Calculated properties

Task: estimate the GGA-PBEsol result for WTaSe2Te2 (P3m1) (+3% isotropic strain within the (0001) plane).
Answer: average DOS within approximately ±0.2 eV of the Fermi level 0.510 states/eV per atom

Q: What does GGA-PBE give for VTaSiGe (Pmm2) (remark: doubtful: it includes the strain energy of another functional's geometry)?
A: The formation energy from the elements is -0.20 eV per atom.